Task: estimate the HSEsol result for Na2InAlTe4 (I-42m).
Answer: ΔE_f -0.75 eV per atom

Q: What does r²SCAN give for HfTiZnN (P63mc)?
A: The ΔE_f is -1.06 eV per atom.